Simulation summary

Within harmonic transition-state theory on RPBE//rev-vdW-DF2, the reaction CH3CH2I* → CH2CH2I* + H* on Rh(111) precovered with 2.5 Me-amd per nm² (1.57 nm² cell, Me-amd: N,N'-dimethylacetamidinate) (remark: may be too fast, as any rise to the separated fragments isn't counted; a reactant or product has no intact minimum) is found to have a common logarithm of the reaction probability per surface collision from the gas phase at 300 °C, layer blocking not included of -15.9.
Within HSE06 on r2SCAN geometries, an O atom (bonded to 2 In and 1 Ga; 3.67 Å from the defect) at interstitial H (charge -1; as a hydroxyl; nearest metals Ga at 2.6 Å, Ga at 2.7 Å, In at 2.9 Å, Ga at 3.0 Å and Ga at 3.4 Å) in am-InGaZnO<sub>4</sub> (remark: such values missed their lab check; a learned potential made the glass; metals trap two of the electrons, and in HSE06 such forms are almost never as stable as charge +1; includes a lasting rearrangement of the glass) is found to have a ¹⁷O quadrupolar coupling constant C_Q of 5.34 MHz.
Within ωB97M-V//ωB97X-D3(BJ), the product complex of the gas-phase reaction MoH2Cp2 + SiH(NH2)3 → MoH3Cp + Si(NH2)3(cyclo[CHCHCHCHCH]) (singlet; second reactant: a molecular model of a hydride on nitride; surface modeled: silicon nitride) (remark: not checked against measurements) is found to have a relative enthalpy ΔH at 298 K (isolated reactants taken as zero) of 63.7 kJ mol⁻¹.
A gallium interstitial in ruthenium monosilicide (No. 221) was studied in r2SCAN (remark: not checked against measurements; it pushes an atom of Si off its site), where its E<sub>sol</sub>(Ga) vs. bulk Ga equals 6.71 eV.
An N atom (bonded to 2 H and N, and to Hf of the surface; donating an H bond to O) of intact adsorbed N2H4 on aminated m-HfO<sub>2</sub>(001) (3.8 μ-NH<sub>2</sub> nm⁻², 3.8 μ-OH nm⁻²) (adsorbed at an areal density of 0.95/nm²) was studied in HSE06 ΔSCF on r2SCAN+rVV10 geometries (remark: its lab check passed, but had no case like this; the surface is metastable, as it has a lower form), where its N 1s binding energy (referenced to the vacuum level of the adsorbate-free surface, calibrated to one measured line) equals 405.45 eV.
tantalum carbide (No. 225) (under [111] uniaxial tensile stress) was studied in r2SCAN, where its Young's modulus E in the linear elastic regime equals 483 GPa.
the gas-phase protolysis Pt(acac)2 + CH3CH(CH3)OH → Pt(CH3CH(CH3)O)(acac) + Hacac (Hacac: acetylacetone (enol), acac: acetylacetonate) was studied in ωB97X-D3(BJ) (remark: a species has a lower, rearranged form), where its r(Pt–O) for the bond formed in the first product equals 1.96 Å, its MBO of the newly formed Pt–O bond in product 1 equals 0.81 and its first product's Hirshfeld charge on platinum equals 0.35 e.
Within transition-state theory on RPBE with r2SCAN+rVV10's prefactor, a single Al adatom on the Au(100) surface (remark: the same calculation in r2SCAN+rVV10 missed its lab check on barriers) is found to have a hop frequency per pathway in the easiest direction at 25 °C of 0.057 s⁻¹, a hop frequency per pathway in the easiest direction at 100 °C of 39 s⁻¹, a hop frequency per pathway in the easiest direction at 250 °C of 65000 s⁻¹ and a hop frequency per pathway in the easiest direction at 400 °C of 4e+06 s⁻¹.
the aqueous half-reaction [Ru(C10H12N2O8)(H2O)]⁻ + e⁻ ⇌ [Ru(C10H12N2O8)(H2O)]²⁻ (ligand, in any protonation state: ethylenediaminetetraacetate) was studied in ωB97M-V/C-PCM//B3LYP-D4 with no outer waters and a literature proton hydration energy (remark: the same calculation in ωB97M-V/SMD missed its lab check), where its E⁰ vs. standard hydrogen electrode equals -0.19 V.
Within r2SCAN+rVV10, the reaction B(C2H5)2* → BH(C2H5)* + C2H4(g) (β-hydride elimination; the group's β H atom goes to the B atom that bore the alkyl) at the two atoms of one dimer (Ge-B(C2H5)2 and Ge-H) on otherwise H-covered Si(001)-2×1, with its top layer of Ge (cell area 2.36 nm²) is found to have a ZPE correction to the reaction energy, to the separated products of -0.19 eV.
A complex of germanium on the aluminum site and titanium on the aluminum site in 2H-aluminum nitride (net charge +1, electron spin 1/2, roughly Cs local symmetry) was studied in PBEsol on HSE06 geometries, where its total spin population on the Al atoms equals 0.08 electrons, its total spin population on the Ge atoms equals 0.02 electrons, its total spin population on the N atoms equals 0.12 electrons and its total spin population on the Ti atoms equals 0.78 electrons.
an O vacancy near the interface between amorphous SiO<sub>2</sub> and monolayer MoS<sub>2</sub>, SiO<sub>2</sub> on top (3.2 Å into the amorphous SiO2 from interface 1, total charge +1, reaction: Si-H-Si → Si-Si + H on a nearby anion) was studied in HISS (remark: one path at one site in one model; not checked against measurements), where its forward barrier height equals 2.39 eV.